DFT results

The (100) surface of LaNi2SbN [Cmcm] (3.8 Å film) was studied in GGA-PBEsol, where its surface energy equals 1.2 J/m^2.
a LaYGa2Al2(11-20) slab [P-3m1] (6.4 Å film) was studied in GGA-PBEsol, where its surface energy equals 1.4 J/m^2.
Within vdW-DF3-opt2, a La5RuSn2(010) slab [Pbam] (18.7 Å film) (remark: doubtful: it includes the strain energy of another functional's geometry) is found to have a surface energy of 1.0 J/m^2.
an Ag4Al3(100) slab [Immm] (4.6 Å film) was studied in HSE (remark: doubtful: it includes the strain energy of another functional's geometry), where its surface energy equals 1.0 J/m^2.
The (100) surface of TiPdNiAu [I-4m2] (9.6 Å film) was studied in optB86b-vdW (remark: doubtful: it includes the strain energy of another functional's geometry), where its surface energy equals 2.2 J/m^2.
a Sc3GaAlN5(010) slab [Imm2] (4.4 Å film) was studied in vdW-DF-cx (remark: doubtful: it includes the strain energy of another functional's geometry), where its surface energy equals 1.4 J/m^2.
a SrBiF5(010) slab [C2/c] (8.0 Å film) was studied in HSE, where its surface energy equals 0.4 J/m^2.
a Rb2TcBr2I4(001) slab [C2/m] (18.9 Å film) was studied in HSE (remark: doubtful: it includes the strain energy of another functional's geometry), where its surface energy equals 0.1 J/m^2.
Within GGA-PBEsol, a half-Heusler HfRhAs(110) slab [F-43m] (10.6 Å film) is found to have a surface energy of 1.9 J/m^2.
Within LDA, a BaPdAg2(10-10) slab [R-3m] (8.0 Å film) (remark: doubtful: the cells may differ in a second way, such as a distortion that only some of them made, so their differences needn't come from the stated change) is found to have a surface energy of 1.1 J/m^2.
a Nb4CrN5(100) slab [I4/m] (10.3 Å film) was studied in r²SCAN (remark: doubtful), where its surface energy equals 1.6 J/m^2.
an Ag3O4(010) slab [P21/c] (9.2 Å film) was studied in r²SCAN, where its surface energy equals 1.1 J/m^2.
a BaInGe(11-20) slab [P3m1] (4.6 Å film) was studied in PET-OMat-S (machine-learned potential), where its surface energy equals 0.5 J/m^2.
The (100) surface of Cs2IrCl4Br2 [I4/mmm] (7.4 Å film) was studied in LDA (remark: doubtful: it includes the strain energy of another functional's geometry), where its surface energy equals 0.2 J/m^2.
Within GGA-PBEsol, a Ti2Ta(10-11) slab [P6/mmm] (6.8 Å film) (remark: doubtful: the cells may differ in a second way, such as a distortion that only some of them made, so their differences needn't come from the stated change) is found to have a surface energy of 2.2 J/m^2.
a Fe2PtPdNi2(110) slab [P4/mmm] (11.1 Å film) was studied in r²SCAN, where its surface energy equals 2.0 J/m^2.